Formula & Case & Method & Remark & γ$_{surf}$ (mean of both faces) [J m⁻²] & Relative energy ΔE referenced to monoclinic P21/c bulk [meV per cation] & E$_{rel}$ with respect to the lowest minimum located for this film [meV per cation] & Magnitude of the vacuum-level offset between the two faces [eV] \\
\hline
a free-standing (010) film of 6 cation layers cut from antipolar orthorhombic (Pbca) Hf0.5Zr0.5O2 & indexed on a 10.0 × 5.2 × 5.1 Å cell, Hf and Zr in alternate planes, bare & r2SCAN+rVV10 & not checked against measurements; it may have no barrier to the lower form; only metastable & 2.09 & 573.3 & 15 & 0.90 \\